Crystal  System  Method  Remark  ¹¹⁵In C_Q [MHz]  EFG tensor asymmetry
a-InGaZnO4 (cooling rate 270 K/ps)  In atom (bonded to 6 O at 2.10 to 2.56 Å), defect-free, quenched sample 1  r2SCAN  such values missed their lab check, which had only other elements; a learned potential made the glass  173  0.29